[r2SCAN+rVV10] chromium(110) on top of Hf-terminated strontium hafnate (010): vertical distance across the interface = 1.62 Å
[r2SCAN with HSE06 band edges] 3C-SiC(100)/Hf₃Si₂ interface (remark: this method failed its lab check): n-type SBH = 0.84 eV, p-type SBH = 1.38 eV